Calculated properties

| formula | case | theory | remark | quadrupole coupling C_Q of ¹⁷O [MHz] |
|---|---|---|---|---|
| amorphous InGaZnO4 | O atom (bonded to 1 In and 2 Ga; 2.76 Å from the defect) at an O vacancy holding one H (charge +1; as H on metal; the missing O was bonded to 1 In, 1 Ga and 2 Zn; nearest metals Ga at 1.9 Å, Zn at 2.3 Å, Zn at 2.4 Å, In at 2.5 Å and Zn at 3.2 Å) | LAK on r2SCAN geometries | such values missed their lab check; a learned potential made the glass | 5.75 |